DFT results

crystal, system, functional, remark, result
a-Si3N4 with an areal density of 4.3 per nm² for NH2 and 4.3 per nm² for NH, "reaction N-H* + Ru(EtCp)2 → N-Ru(EtCp)* + EtCpH (Ru(EtCp)2 = bis(ethylcyclopentadienyl)ruthenium) at a full inhibitor layer of dichlorodimethylsilane (bound by SiMe2Cl2 + H* → SiC2H6Cl* + HCl; 2.6 per nm²), in-plane cell area 1.16 nm², pressure of the gas 10 Pa", transition-state theory on r2SCAN+rVV10, not checked against measurements; a higher saddle may lie on the way; an unconfirmed saddle; its edge-sharing tetrahedra may be unusually reactive; one patch of a glass that a learned potential made; the separated products may be too high; the slab has a lower form; with estimated vibrations, "log10 of the site-normalised net rate (s⁻¹) at 150 °C, parallel reactions not considered -41.3; log10 of the site-normalised net rate (s⁻¹) at 250 °C, parallel reactions not considered -33.7; log10 of the site-normalised net rate (s⁻¹) at 350 °C, parallel reactions not considered -28.5"
gaseous GeCl2(SMe2)⁺, "doublet, cation of: dichloro(dimethyl sulfide)germanium", ωB97X-D3(BJ), -, shortest center-to-ligand Ge-Cl distance 2.106 angstrom; longest Ge(center)–Cl(ligand) distance 2.116 angstrom; r(Ge-S) 2.346 angstrom; θ(Cl–Ge–Cl) 112 degrees; smallest Cl–Ge–S bond angle 101 degrees; maximum Cl–Ge–S valence angle 104 degrees
gas-phase dissociation Zn(tBu)2 → Zn(tBu) + tBu, -, ωB97M-V//ωB97X-D3(BJ), not checked against measurements, ΔE_diss(0 K) 2.38 eV
bare monoclinic HfO2(001), "etch step (*F)3(*O)2(*OH)HfF → the surface without it + HfF4(g) (HfF4 leaving; once the site has reacted with 4 HF), 1.06 nm² cell", r2SCAN+rVV10, "not checked against measurements; it's only for a move to another site; the saddle may be that of another motion; the surface is metastable, as it has a lower form", "activation energy E_a 1.96 eV; reverse barrier height referenced to the adsorbed products 0.96 eV; maximum energy climb along the path through desorption, from any state to a later one 3.83 eV"
layered hexagonal (held flat) Al0.67Sc0.33N with Y on 8.33% of the cation sites, "stress-free, one quasi-random Al28Sc16Y4N48 cell", r2SCAN meta-GGA, not checked against measurements, ΔE relative to wurtzite 98.8 meV per formula unit
initially bare rutile-phase SnO2(110) with O replaced by Cl (2 Cl per O) at an areal density of 3.1 O nm⁻², 1.29 nm² supercell, RPBE//r2SCAN+rVV10, sensitive to the slab's thickness, "vacuum-level shift ΔE_vac from the unmodified surface, with the slab-interior potential as reference 0.47 eV"
reaction HF + Ge(OH)3(OGeF2(OH)) → GeF3(OH) + Ge(OH)4 in aqueous solution, "undissociated species, c = 1 mol/L, pure H2O as implicit solvent only", r2SCAN-D4/SMD//B3LYP-D4, checked against only a few measurements; the continuum hydrates HF too weakly, Gibbs free energy of reaction at 25 °C -14.8 kJ/mol
bcc Mo symmetric tilt Σ9 (114)/[1-10] GB with In solute, "Mo substitutional site, 1.5 Å off the boundary plane, 1 solute/0.84 nm²", r2SCAN meta-GGA, this method missed its lab check, segregation energy relative to a substitutional site in bulk Mo (negative = favorable segregation) -0.16 eV